Q: What does scalar-relativistic Hartree-Fock give for a two-atom system of uncharged Mg and Br in free space (lowest electronic state found, relative to the separate atoms) (remark: not checked against measurements; the basis may hold a barely bound electron too tightly)?
A: The interaction energy (0.6 Å apart) is 511.5 eV.

Task: estimate the scalar-relativistic PBE0 result for a two-atom system of uncharged Tc and Lu in free space (lowest electronic state found, relative to the separate atoms) (remark: not checked against measurements).
Answer: interaction energy (0.35 Å apart) 10205.4 eV, interaction energy (0.4 Å apart) 6979.6 eV, interaction energy (0.45 Å apart) 4885.8 eV, interaction energy (0.5 Å apart) 3428.7 eV, interaction energy (0.6 Å apart) 1789.1 eV and interaction energy (0.7 Å apart) 1008.7 eV

Task: estimate the scalar-relativistic CCSD(T) result for an isolated pair of neutral Na and Ta atoms (lowest electronic state found, relative to the separate atoms) (remark: not checked against measurements).
Answer: interaction energy (0.6 Å apart) 633.0 eV, interaction energy (0.7 Å apart) 360.6 eV and interaction energy (0.8 Å apart) 218.4 eV

Task: estimate the scalar-relativistic ωB97M-V result for a two-atom system of uncharged Br and Sb in free space (lowest electronic state found, relative to the separate atoms) (remark: not checked against measurements).
Answer: interaction energy (2.2 Å apart) -1.985 eV and interaction energy (2.4 Å apart) -2.677 eV

Q: What does scalar-relativistic ωB97M-V give for a two-atom system of uncharged S and Ir in free space (lowest electronic state found, relative to the separate atoms) (remark: not checked against measurements)?
A: The interaction energy (0.7 Å apart) is 556.9 eV, the interaction energy (0.8 Å apart) is 337.6 eV and the interaction energy (0.9 Å apart) is 205.5 eV.

Task: estimate the scalar-relativistic Hartree-Fock result for an isolated pair of neutral N and As atoms (lowest electronic state found, relative to the separate atoms) (remark: not checked against measurements).
Answer: interaction energy (0.4 Å apart) 925.0 eV, interaction energy (0.45 Å apart) 658.8 eV, interaction energy (0.5 Å apart) 480.7 eV, interaction energy (0.6 Å apart) 273.1 eV, interaction energy (0.7 Å apart) 166.0 eV and interaction energy (0.8 Å apart) 104.2 eV

Q: What does scalar-relativistic PBE0 give for an isolated pair of neutral Ca and Ge atoms (lowest electronic state found, relative to the separate atoms) (remark: not checked against measurements)?
A: The interaction energy (1.1 Å apart) is 69.82 eV, the interaction energy (1.2 Å apart) is 45.98 eV, the interaction energy (1.3 Å apart) is 30.44 eV, the interaction energy (1.4 Å apart) is 20.33 eV, the interaction energy (1.5 Å apart) is 13.70 eV and the interaction energy (1.6 Å apart) is 9.286 eV.

Task: estimate the scalar-relativistic MP2 result for an isolated pair of neutral Fe and Ni atoms (lowest electronic state found, relative to the separate atoms) (remark: not checked against measurements).
Answer: interaction energy (0.7 Å apart) 326.1 eV, interaction energy (0.8 Å apart) 188.2 eV, interaction energy (0.9 Å apart) 109.6 eV, interaction energy (1 Å apart) 63.17 eV, interaction energy (1.4 Å apart) 6.791 eV and interaction energy (2 Å apart) -0.738 eV

Task: estimate the scalar-relativistic LDA result for a two-atom system of uncharged Mg and Sc in free space (lowest electronic state found, relative to the separate atoms) (remark: not checked against measurements).
Answer: interaction energy (0.15 Å apart) 9007.5 eV, interaction energy (0.2 Å apart) 5167.9 eV, interaction energy (0.25 Å apart) 3237.5 eV, interaction energy (0.3 Å apart) 2189.4 eV, interaction energy (0.35 Å apart) 1569.8 eV and interaction energy (0.4 Å apart) 1125.6 eV

Task: estimate the scalar-relativistic PBE0 result for a two-atom system of uncharged Mg and Bi in free space (lowest electronic state found, relative to the separate atoms) (remark: not checked against measurements).
Answer: interaction energy (0.6 Å apart) 849.9 eV, interaction energy (0.7 Å apart) 514.3 eV, interaction energy (0.8 Å apart) 325.0 eV and interaction energy (0.9 Å apart) 206.3 eV

Q: What does scalar-relativistic LDA give for a two-atom system of uncharged Sn and Pt in free space (lowest electronic state found, relative to the separate atoms) (remark: not checked against measurements; lacks spin-orbit coupling, which matters here)?
A: The interaction energy (1.8 Å apart) is 1.901 eV, the interaction energy (2 Å apart) is -3.746 eV and the interaction energy (2.2 Å apart) is -5.592 eV.

Task: estimate the scalar-relativistic MP2 result for a two-atom system of uncharged O and Ti in free space (lowest electronic state found, relative to the separate atoms) (remark: not checked against measurements).
Answer: interaction energy (0.9 Å apart) 34.65 eV, interaction energy (1 Å apart) 17.57 eV, interaction energy (1.1 Å apart) 7.199 eV, interaction energy (1.2 Å apart) 0.570 eV, interaction energy (1.3 Å apart) -3.600 eV and interaction energy (1.4 Å apart) -5.995 eV

Q: What does scalar-relativistic CCSD(T) give for an isolated pair of neutral Sr and Ba atoms (lowest electronic state found, relative to the separate atoms) (remark: not checked against measurements)?
A: The interaction energy (0.35 Å apart) is 8229.6 eV, the interaction energy (0.4 Å apart) is 5635.9 eV, the interaction energy (0.45 Å apart) is 4034.5 eV, the interaction energy (0.5 Å apart) is 2998.2 eV, the interaction energy (0.6 Å apart) is 1744.2 eV and the interaction energy (0.7 Å apart) is 1032.3 eV.

Q: What does scalar-relativistic CCSD(T) give for an isolated pair of neutral H and Zr atoms (lowest electronic state found, relative to the separate atoms) (remark: not checked against measurements)?
A: The interaction energy (1.2 Å apart) is 1.894 eV, the interaction energy (1.3 Å apart) is 0.179 eV, the interaction energy (1.4 Å apart) is -0.996 eV and the interaction energy (1.5 Å apart) is -1.727 eV.

Q: What does scalar-relativistic ωB97M-V give for a two-atom system of uncharged Zr and Sn in free space (lowest electronic state found, relative to the separate atoms) (remark: not checked against measurements)?
A: The interaction energy (0.7 Å apart) is 992.7 eV, the interaction energy (0.8 Å apart) is 590.7 eV, the interaction energy (0.9 Å apart) is 364.5 eV, the interaction energy (1 Å apart) is 234.6 eV, the interaction energy (1.1 Å apart) is 155.7 eV and the interaction energy (1.2 Å apart) is 105.0 eV.

Q: What does scalar-relativistic LDA give for a two-atom system of uncharged K and Sb in free space (lowest electronic state found, relative to the separate atoms) (remark: not checked against measurements)?
A: The interaction energy (0.25 Å apart) is 10008.5 eV, the interaction energy (0.3 Å apart) is 6611.4 eV, the interaction energy (0.35 Å apart) is 4458.6 eV, the interaction energy (0.4 Å apart) is 3130.6 eV, the interaction energy (0.45 Å apart) is 2274.1 eV and the interaction energy (0.5 Å apart) is 1702.9 eV.